First-principles data

crystal  system  theory  remark  Gibbs energy rise at 25 °C (between the two points that set ωB97M-V's barrier) [kJ/mol]
HBr-mediated Ga–O bond scission in the Ga2O3 model cluster Ga(OH)2(H2O)-OGa(OH)2(H2O) in water  microsolvated by 3 additional H2O, c(preassociated etchant) = 1 mol/L, entering ligand first adds to the metal center  B3LYP-D4/C-PCM  this method missed its lab check; the metal has fewer neighbors than in many solids, so may react far more easily than its film; the metal may hold too few waters; ωB97M-V's barriers on metals are below measured ones; forms with a further bridge, which can be much lower, were left out  43.2
the aqueous cleavage of the Si-O bond of Si(OH)2-O in the ring Si(OH)2O(Si(OH)2O)2 (a cluster model of strained SiO2) by acid hydrolysis with H3O⁺  3 further explicit waters, etchant at 1 mol/L, associative path  B3LYP-D4/C-PCM  this method missed its lab check; probably too high, as the hydronium must stay beside the bond  84.3